Calculated properties

Mg3PdZn2 (P4/mmm) by PBEsol => bulk modulus 68 GPa
TaNb5As2P4 (P1, No. 1) by PBEsol => bulk modulus 196 GPa